DFT results

HSE06+D3(BJ) gives monoclinic Nb2Te9 [C2/c] (lattice parameters set to V2Te9 values) a calculated Eg of 0.6 eV. vdW-DF3-opt1 predicts that tetragonal Rh2CuAl3 [P4/mmm] has a calculated Eg of 0.0 eV. hybrid DFT (HSE06) gives tetragonal Lu3O4Br [P4/mmm] a calculated Eg of 2.5 eV. hybrid DFT (HSE06) gives alpha-niobium dioxide (shear strain of +3.6% between the [001] and [110] directions) a calculated Eg of 1.5 eV. When unstrained NbO2 (I41/a) is measured, the band gap is 0.88 eV.